formula  space group  system  functional  remark  result
ZnSe  F-43m  cleavage on the (111) plane, cut between atomic planes 2.45 Å apart, with Zn outermost on one side and Se on the other  PBEsol on rescaled r2SCAN geometries  not checked against measurements; may be of another magnetic state  critical stress σc for rigid cleavage, estimated at the r²SCAN peak-stress opening 13.5 GPa
PbSe  Fm-3m  decohesion between adjacent (111) planes, cut between atomic planes 1.78 Å apart, with Se outermost on one side and Pb on the other  DFT (r2SCAN)  not checked against measurements  ideal cleavage strength (rigid separation) 13.4 GPa; opening displacement at peak traction 0.96 Å
ZnS  P63mc  decohesion between adjacent (0001) planes, wurtzite structure, cut between atomic planes 2.34 Å apart, with Zn outermost on one side and S on the other  PBEsol on rescaled r2SCAN geometries  not checked against measurements  critical stress σc for rigid cleavage, estimated at the r²SCAN peak-stress opening 16.8 GPa